First-principles data

Sn3SiO8 (space group C2/m) was studied in GGA-PBEsol, where its ρ_calc equals 6.461 g/cc, its ⟨dNN⟩ equals 1.902 Å, its length of lattice vector a equals 9.122 Å, its b lattice parameter equals 6.171 Å, its c-axis length equals 4.677 Å and its angle β between the conventional lattice vectors a and c equals 90.08 deg. Within SevenNet-l3i5 (machine-learned potential), the (0001) surface of Ni3S2 (space group R32) (4.8 Å film) is found to have a γ_surf of 0.97 J m-2. Within r²SCAN, a sheet of TiSnS4 (space group P2/m) (1 layer) (remark: doubtful: it includes the strain energy of another functional's geometry) is found to have an E_f of -0.93 eV/atom. NbWS4 (space group Cm) was studied in r2SCAN+D3(BJ), where its E_f equals -1.12 eV/atom. A (010)-oriented surface of TaNbAsP (space group Imm2) (3.4 Å slab) was studied in revPBE (remark: doubtful: it includes the strain energy of another functional's geometry), where its γ_surf equals 1.65 J m-2. TiSnSe4 (space group C2/m) was studied in DFT-LDA, where its near-Fermi-level density of states (DOS, window half-width ≈ 0.2 eV) equals 0.366 states/eV per atom. Within PBEsol0, a P_S center in Li4SSe (space group R-3m) (site fraction 1/4) is found to have a calculated maximum bandgap in the neighbourhood of the Fermi energy of 2.047 eV, a calculated gap between the highest occupied and lowest unoccupied levels of 0.000 eV, a total magnetic moment per cell of 1 μB and a maximum site-projected spin moment of 0.318 μB. A (11-20)-oriented surface of Zn3S2Se (space group P3m1) (3.9 Å slab) was studied in GGA-PBE, where its E_vac − E_CBM equals 3.21 eV. Within PET-OMat-S+D3(BJ) (machine-learned potential), a Pb_Cu center (site 1 of 2) in Cu2InGaS4 (space group I-4) (site fraction 1/8) is found to have a substitutional energy of 1.53 eV. Within PBE+D3(BJ), W2SSe3 (space group P2/m) is found to have a length of lattice vector a of 5.621 Å, a b lattice parameter of 3.249 Å, a c-axis length of 12.66 Å, a ρ_calc of 9.148 g/cc, a ⟨dNN⟩ of 2.470 Å and an angle β between the conventional lattice vectors a and c of 90.51 deg. Within GGA-PBEsol, a (100)-oriented surface of NbW (space group Cmmm) (9.6 Å slab) is found to have a γ_surf of 3.66 J m-2. Within GGA-PBE, Pb7SbS8 (space group Cm) (close pair) (remark: doubtful: it includes the strain energy of another functional's geometry) is found to have a pair interaction energy (negative = attractive) of 0.032 eV. A neutral v_Al center (site 1 of 4) in CuAl7 (space group Pmmm) (Al-rich case, periodic cell with 32 atoms) was studied in GGA-PBEsol, where its formation energy equals 0.64 eV. Within r²SCAN, the (001) surface of AgReO4 (space group I41/a) (8.7 Å film) is found to have a γ_surf of 0.29 J m-2. The (111) surface of CuNi3 (space group Pm-3m) (6.0 Å film) was studied in GGA-PBEsol, where its ⟨dNN⟩ equals 2.436 Å, its film thickness t from the outermost nuclear positions equals 4.111 Å and its smallest interatomic separation equals 2.430 Å. A Cd_Zn center in schafarzikite-type ZnSb2O4 (site fraction 1/4) was studied in MACE-MPA-0 (machine-learned potential), where its substitutional energy equals 0.81 eV. Within GGA-PBEsol, a neutral v_Zn center (site 4 of 6) in Zn2SSe (space group P3m1) (supercell size: 48 atoms) is found to have a calculated maximum bandgap in the neighbourhood of the Fermi energy of 1.449 eV and a calculated gap between the highest occupied and lowest unoccupied levels of 0.000 eV. Within PBEsol+D3(BJ), Mg2Zn2SiGeO8 (space group Imm2) (remark: doubtful: it includes the strain energy of another functional's geometry) is found to have a MgZnSiO4–MgZnGeO4 mixing energy (Imma endmembers as reference) of 4.299 meV atom⁻¹. Within PBE+D3(BJ), CdSnS3 (space group R3m) is found to have a near-Fermi-level density of states (DOS, window half-width ≈ 0.2 eV) of 0.238 states/eV per atom. A neutral Br vacancy in Cs2ClBr (space group P4/mmm) (under +1.2% of biaxial strain in the (001) plane, 32-atom cell) was studied in GGA-PBE, where its total magnetic moment per cell equals 1 μB and its maximum site-projected spin moment equals 0.137 μB. The (100) surface of Ga6P3Sb2As (space group C2) (6.1 Å film) was studied in HSE06@PBE, where its E_vac − E_CBM equals 4.47 eV. A (001)-oriented surface of CoS2 (space group Pa-3) (5.4 Å slab) was studied in GGA-PBEsol, where its IP equals 4.89 eV. A Te_P center in CdHgPCl (space group Pmm2) (x_Te = 25%) was studied in rev-vdW-DF2, where its average of the 4 shortest interatomic distances from the doping site equals 2.888 Å and its ΔV_atom/V_atom equals -1.280 %. Within rSCAN, a (001)-oriented surface of W2MoSi6 (space group C222) (19.9 Å slab) is found to have a work function φ of 4.32 eV.